dried amorphous SiO$_{2}$ with strained, exposed Si sites, 1.4 free OH/nm² and adsorbed WCl$_{5}$, molecularly adsorbed at 0.69 per nm² by rev-vdW-DF2//r²SCAN+rVV10 (remark: the same calculation in r2SCAN+rVV10 missed its lab check; one small patch, and a learned potential made the glass; the surface is metastable, as it has a lower form; at best metastable, as a reacted form is lower in r2SCAN+rVV10; a bond of the surface opens) => adsorption energy, negative when adsorption is favourable -0.90 eV